We ran r2SCAN+SOC on a neutral Nb monovacancy (VNb) (site 1 of 2) in hexagonal Nb4ZnAlC2 (P-6m2) (32-atom supercell) and found that its density of states within about 0.4 eV of the Fermi energy is 0.403 states/eV per atom. When a neutral Se monovacancy (VSe) (site 2 of 6) in trigonal Hf4PtSe6Te4 (P3m1) (45-atom supercell) is calculated with HSE06+D3(BJ), the density of states within about 0.4 eV of the Fermi energy is 0.220 states/eV per atom. When monoclinic Ti2VNb2Cr2 (C2/m) is calculated with DFT (PBEsol), the density of states within about 0.4 eV of the Fermi energy is 1.339 states/eV per atom, the ω_max(Γ) of the simulation cell is 289.5 cm⁻¹ and the ΔE_mix vs. C2/m Ti3Nb2Cr2 and C2/m V3Nb2Cr2 is 23.69 meV per atom. When a neutral P monovacancy (VP) in tetragonal SrRuP (P4/nmm) (24-atom supercell) is calculated with r2SCAN meta-GGA, the density of states within about 0.4 eV of the Fermi energy is 0.614 states/eV per atom. We ran HISS on neutral Ag on the Cu site (AgCu) (8-fold site) in tetragonal AgCu2Al (P4mm) (32-atom supercell) and found that its density of states within about 0.4 eV of the Fermi energy is 0.196 states/eV per atom. When trigonal Cu2Al3 (P-3m1) is calculated with r2SCAN+SOC, the density of states within about 0.4 eV of the Fermi energy is 0.225 states/eV per atom. We ran r2SCAN+rVV10 on Pt incorporated on the Ir sublattice (PtIr) in cubic MgScIrNi (F-43m) (site fraction 1/8) and found that its density of states within about 0.4 eV of the Fermi energy is 0.423 states/eV per atom. When Ni incorporated on the Pt sublattice (Ni_{Pt}) (site 4 of 4) in tetragonal V2Pt9Au (P4/mmm) (site fraction 1/18) is calculated with r2SCAN+rVV10 (remark: doubtful: the run may have ended in a false, metastable or unconverged electronic or spin state), the density of states within about 0.4 eV of the Fermi energy is 0.886 states/eV per atom, the spin polarisation near the Fermi level is 23.14 % and the total spin moment per cell is 4.98 μ_B. We ran rev-vdW-DF2 on P substituting for Se in Sc2SeS (P63/mmc) (1 in 8) and found that its density of states within about 0.4 eV of the Fermi energy is 0.404 states/eV per atom. We ran HSE06 hybrid DFT on a neutral Ca monovacancy (VCa) in tetragonal Ca2MgPt7P3 (I-4m2) (26-atom supercell) and found that its density of states within about 0.4 eV of the Fermi energy is 0.276 states/eV per atom. When CaPt2Ga2 (P4/nmm) is calculated with HSE06 hybrid DFT, the density of states within about 0.4 eV of the Fermi energy is 0.353 states/eV per atom. When P substituting for C in ScMnFe2C (P4/mmm) (1 in 8) is calculated with HSEsol, the density of states within about 0.4 eV of the Fermi energy is 0.343 states/eV per atom, the spin polarisation near the Fermi level is -18.12 %, the total spin moment per cell is 35.23 μ_B and the max. atomic spin moment ms is 3.246 μ_B. When triclinic In5AlN5As (P1) is calculated with PBEsol+D3(BJ), the density of states within about 0.4 eV of the Fermi energy is 0.072 states/eV per atom. When Bi substituting for Sb in Hf6GaSb2 (P-62m) (1 in 6) is calculated with DFT (PBEsol), the density of states within about 0.4 eV of the Fermi energy is 0.395 states/eV per atom. When a neutral Te monovacancy (VTe) (site 4 of 4) in trigonal NbWTe4 (P-3m1) (48-atom supercell) is calculated with mBEEF (remark: doubtful: the cells may differ in a second way, such as a distortion that only some of them made, so their differences needn't come from the stated change), the density of states within about 0.4 eV of the Fermi energy is 0.325 states/eV per atom. When Mn substituting for Fe in FePd6In (P4/mmm) (1 in 4) is calculated with r2SCAN+rVV10, the density of states within about 0.4 eV of the Fermi energy is 0.673 states/eV per atom, the spin polarisation near the Fermi level is -13.09 %, the total spin moment per cell is 18.43 μ_B and the max. atomic spin moment ms is 4.204 μ_B.